Computed values

| compound | symmetry | system | theory | result |
|---|---|---|---|---|
| C₂N₂O₆S₂ | C2/c | P = 3 GPa | LDA | electron effective mass 2.92 electron masses |
| Zr₃S₂Se₂Te₂ | P3m1 | P3m1 atomic arrangement with 21% mixed pairs | rev-vdW-DF2 | density of states within about 0.4 eV of the Fermi level 0.482 states/eV per atom |
| Mg4CdHgTe6 | P1 | - | MACE-MPA-0 (machine-learned potential) | formation energy -0.71 eV per atom |
| SrMg2AgSi | I4mm | - | LDA | theoretical band gap 0.00 eV |